Computed values

compound	symmetry	system	theory	lattice constant a [Å]	lattice constant c [Å]	mean distance from the doped site to its 3 nearest neighbours [Å]	change in volume per atom [%]
β-magnesium chloride	P3̄m1, #164	substitutional Se impurity at the Cl site (Se(Cl)), +1% biaxial strain in the (0001) plane, 1/36 doping	rVV10	3.693	5.743	2.627	-0.058
W₂Se₃Te	P3m1, #156	substitutional As impurity at the Se site (As(Se)) (site 3 of 3), 16.7% As doping	PBE+D3(BJ)	3.330	12.92	2.557	-1.067